Formula	Symmetry	Functional	Lowest Γ-point phonon frequency excluding acoustic modes (imaginary reported as negative) [cm⁻¹]	Direction-averaged optical dielectric constant	Isotropically averaged refractive index n(λ → ∞)	Birefringence (n_e − n_o)
Ag2ScInS4	I-4, No. 82	r²SCAN	31.78	6.000	2.450	-0.007